Within PBE, TaSbS5 [I4mm, no. 107] is found to have a formation energy of -0.2 eV per atom. TlInSSe [R3m] was studied in AM05, where its formation energy equals -0.5 eV per atom. Within rev-vdW-DF2, Ga2OTeI2 [Pmm2] is found to have a formation energy of -0.6 eV per atom. VReS2Se2 [P3m1, no. 156] was studied in LDA (remark: doubtful: it includes the strain energy of another functional's geometry), where its formation energy equals -0.6 eV per atom. Within r2SCAN, Hf3TiO8 [P-4m2] (remark: doubtful: it includes the strain energy of another functional's geometry) is found to have a formation energy of -3.6 eV per atom. Sn3C2Si [P3m1, no. 156] was studied in PBEsol, where its formation energy equals 0.4 eV per atom. Within PBE, ZrSiO4 [Cmmm] is found to have a formation energy of -2.8 eV per atom. In the lab, ZrSiO4 (zircon, I41/amd) shows a formation enthalpy of -2033.4 kJ/mol, or -3.5125 eV/atom. Within PBEsol, HfNb2CrC4 [R3m, no. 160] is found to have a formation energy of -0.5 eV per atom. Hf2Ti2Si3Ge [Pm, no. 6] was studied in PBE, where its formation energy equals -0.7 eV per atom. Within LDA, Al2PAs [R-3m] is found to have a formation energy of -0.3 eV per atom. Within PBE, GaAlSeO6 [P-42_1m, no. 113] is found to have a formation energy of -1.5 eV per atom. Ta4NbVC4 [C2/m, no. 12] was studied in PBE, where its formation energy equals -0.6 eV per atom. Mg3Si2GeP6 [P31m, no. 157] was studied in r2SCAN, where its formation energy equals -0.3 eV per atom. LuMn6Ge6 [P6/mmm] was studied in PBE, where its formation energy equals -0.3 eV per atom. In2GaN2Sb [Imm2, no. 44] was studied in r2SCAN, where its formation energy equals 0.0 eV per atom. Within PBEsol, YSc2AlN4 [P2/m] is found to have a formation energy of -1.7 eV per atom.